Simulation summary

crystal  symmetry  system  functional  remark  result
Fe8CN  #225  point defect C_{N}^×, 40-atom supercell  DFT-PBE  -  mean outward shift of the defect site's first shell of neighbours -0.001 Å; largest shift of a host atom 0.021 Å
SnZnS2  #160  2D slab, 2-layer  PBE0@PBE  doubtful  electron affinity 3.8 eV
C49 HfSi2  Cmcm  (001) surface, 9.1 Å film  PET-OMat-S (machine-learned potential)  -  surface energy 1.5 J/m2
WMoAl10  #149  point defect Zn_{Al} (site 2 of 5), on 1 of 30 sublattice sites  SevenNet-l3i5 (machine-learned potential)  -  substitution energy 0.5 eV
Mg5ZnO6(010) slab  #65  6.3-Å-thick slab  DFT (LDA)  doubtful: it includes the strain energy of another functional's geometry  surface energy 1.2 J/m2
Mo2SSe3  #8  2D slab, 2-layer  optB88-vdW  -  calculated band gap 1.0 eV
CdAsSe3  #148  -  r2SCAN+D3(BJ)  -  energy of formation -0.3 eV/atom
HfSnS4  #156  point defect Cl_{S} (site 2 of 4), on 1 of 16 sublattice sites  PBE+D3(BJ)  doubtful  net spin moment of the cell 0.234 μB; largest spin moment on one atom 0.017 μB
HfZr2TiSi4  #6  point defect Nb_{Zr} (site 1 of 2), dopant: Nb, 12.5%  PW91  -  density of states within about 0.4 eV of the Fermi level 0.358 states/eV per atom
BiPO4  Cmcm  (001) surface, 14.4 Å film  DFT-r2SCAN  -  surface energy 0.4 J/m2
Al2O3  R3m  Ge substituting for Al (5-fold site), 1 in 14  DFT-PBEsol  doubtful  net spin moment of the cell 0.111 μB; largest spin moment on one atom 0.017 μB
hcp Ru(0001) slab  #194  10.6-Å-thick slab  EAM (force field)  -  surface energy 3.0 J/m2
TiSi  -  (001) film, about 10 Å thick, with C for the outermost Si  DFT-PBEsol  -  work function 3.2 eV
W2CoNi(110) slab  #47  8.6-Å-thick slab  DFT-PBE  doubtful: it includes the strain energy of another functional's geometry  surface energy 2.6 J/m2
SrIn2P2(11-20) slab  #194  8.3-Å-thick slab  DFT-PBE  -  mean distance to the nearest neighbour 2.628 Å; distance between the film's outermost nuclei 6.319 Å; shortest distance between two atoms 2.484 Å
orthorhombic BaBr2  #62  point defect v_{Ba}^×, supercell of 24 atoms, under bromine-rich conditions  DFT-PBEsol  -  defect formation energy 0.5 eV
Bi2ScAlO6  #87  -  DFT-PBEsol  -  mean electron mass 0.27 m_e
In3AlGa2S3Se3  #8  -  PBE+D3(BJ)  -  volume 25 Å³/atom
ZrAsBr  #156  2D slab, 5-layer  PBE+D3(BJ)  doubtful  electron affinity 5.9 eV
YScIn2N4  R-3m  Hf substituting for Sc, 1 in 4  PET-OMat-S (machine-learned potential)  -  substitution energy 0.2 eV
NbWSe4  #187  ε_biaxial = -2.4%, strain plane (0001)  GFN1-xTB (tight binding)  doubtful: it relaxed to a cell whose proportions differ from the given one's by over 8%  density of states within about 0.4 eV of the Fermi level 0.563 states/eV per atom
Li2MgSnGe2  R3m  -  PET-MAD-S 1.6 (machine-learned potential)  -  elastic constant C44 29.63 GPa
Sr2N  R-3m  (11-20) surface, 9.5 Å film  r2SCAN+D3(BJ)  -  work function 2.2 eV
3R-WS2  #160  2D slab, 3-layer  DFT-PBEsol  doubtful  electron affinity 3.8 eV
ScSbSeTe2  #160  2D slab, 2-layer  PBE+D3(BJ)  doubtful  work function 5.6 eV
BP  #194  2D slab, 5-layer  rev-vdW-DF2  -  ionization energy 5.3 eV
ScAlP2  #156  point defect Si_{P} (next to 1 Al and 3 Sc), dopant: Si, 5.56%  optB88-vdW  -  calculated widest gap near the Fermi level 0.898 eV; calculated gap between filled and empty levels 0.000 eV
Ti2CrN3(10-10) slab  #164  10.3-Å-thick slab  DFT (LDA)  -  density of states within about 0.2 eV of the Fermi level 0.463 states/eV per atom; spin polarisation near the Fermi level 12.55 %; largest spin moment on one atom 1.828 μB
Ga3P2As  #119  point defect v_{As}^×, relative to the pure elements, supercell of 30 atoms  PBE+D2  doubtful: it includes the strain energy of another functional's geometry  defect formation energy 2.6 eV
AlBNSb  #156  point defect v_{Al}^×, 36-atom supercell  DFT (LDA)  -  density of states within about 0.4 eV of the Fermi level 0.104 states/eV per atom
BaPtSb  P-6m2  P substituting for Sb, 1 in 8  DFT-r2SCAN  -  lattice constant a 4.513 Å; lattice constant c 4.963 Å; mean distance from the doped site to its 3 nearest neighbours 2.343 Å; change in volume per atom -2.192 %
Bi2SSeTe  #160  2D slab, 1 monolayer  HSE06@PBE  doubtful  electron affinity 4.7 eV